DFT results

compound	case	functional	remark	¹⁷O C_Q [MHz]
amorphous InGaZnO4 (cooled at 270 K/ps)	O atom (bonded to 4 In at 2.11 to 2.39 Å), defect-free, quenched sample 3	r2SCAN with semicore states	such values missed their lab check; a learned potential made the glass; the sign means little, as η is near 1	2.47